compound  space group  functional  largest atomic moment [μB]  magnetisation [T]  lead of parallel spins over the best other order [meV per magnetic atom]
tetragonal CrF4 (chromium fluoride)  I41md  DFT (r2SCAN)  1.53  0.00  -16